Simulation summary

O<sub>6</sub>Si<sub>2</sub>Ti (Cc, No. 9) by DFT (r2SCAN) (remark: doubtful) => hole mass (harmonic mean over directions) 2.901 m_e
Mg<sub>2</sub>O<sub>8</sub>V<sub>3</sub> (C2/m, No. 12), (100) surface, 4.9 Å slab by hybrid DFT (HSE06) => largest spin moment on one atom 0.839 μB
GeMnZr (Pnma, No. 62), (010) surface, 3.7 Å slab by SCAN+rVV10 => work function 4.1 eV
AuCuSi<sub>2</sub>Sr (I-4m2, No. 119) by hybrid DFT (HSE06) (remark: doubtful: it includes the strain energy of another functional's geometry) => energy of formation -0.4 eV per atom
Cr<sub>8</sub>Ta<sub>3</sub>W (P3m1, No. 156), manganese at the chromium position (site 2 of 4), 1 in every 24 substituted by hybrid DFT (HSE06) => density of states within about 0.4 eV of the Fermi level 0.631 states/eV per atom
double perovskite AlCa<sub>2</sub>O<sub>6</sub>Ta, (010) surface, 8.1 Å slab by DFT (r2SCAN) => surface energy 1.6 J/m²
Cu<sub>9</sub>In<sub>2</sub>Mg (C2/m, No. 12), neutral copper monovacancy (site 2 of 3), 36-site supercell by DFT (r2SCAN) => density of states within about 0.4 eV of the Fermi level 0.355 states/eV per atom
BaCuGa<sub>4</sub>Pt<sub>2</sub> (R-3m, No. 166), (10-10) surface, 3.7 Å slab by r2SCAN+SOC (remark: doubtful: it includes the strain energy of another functional's geometry) => surface energy 1.0 J/m²
Ga<sub>3</sub>GeSc<sub>4</sub> (Pmm2, No. 25), tin at the gallium position (site 1 of 3), 1 in every 12 substituted by hybrid DFT (HSE06) => substitution energy 0.0 eV
ordered Mg<sub>0.125</sub>Zn<sub>0.875</sub>O (Cm, No. 8), neutral zinc monovacancy (site 1 of 5), 32-site supercell by DFT-PBEsol (remark: doubtful: the moment doesn't fit the electron count, so bands are partly filled on this k-mesh) => calculated widest gap near the Fermi level 1.135 eV, calculated gap between filled and empty levels 0.000 eV
WRh7 (Fm-3m) by HSEsol => density of states within about 0.4 eV of the Fermi level 0.635 states/eV per atom
CoFe<sub>9</sub>Mn<sub>2</sub> (P-6m2, No. 187), ruthenium at the iron position (site 1 of 5), 11.1% Ru doping by DFT-PBEsol (remark: not the ground state) => density of states within about 0.4 eV of the Fermi level 1.276 states/eV per atom, spin polarisation near the Fermi level 4.30 %, net spin moment of the cell 2.084 μB, largest spin moment on one atom 1.048 μB
PdV (P4/mmm, No. 123), (110) surface, 7.5 Å slab by PBEsol+SOC => net moment 0.3 μB per atom
AgAu<sub>3</sub>Bi<sub>4</sub>Sr<sub>4</sub> (P-43m, No. 215) by AM05 => calculated band gap 0.0 eV
Ir<sub>3</sub>W<sub>2</sub>Zn (P4/mmm, No. 123), gallium at the zinc position, 1 in every 4 substituted by rev-vdW-DF2 => density of states within about 0.4 eV of the Fermi level 0.439 states/eV per atom
Al<sub>6</sub>NiRu<sub>3</sub> (Amm2, No. 38), (010) surface, 6.5 Å slab by DFT (LDA) => work function 4.7 eV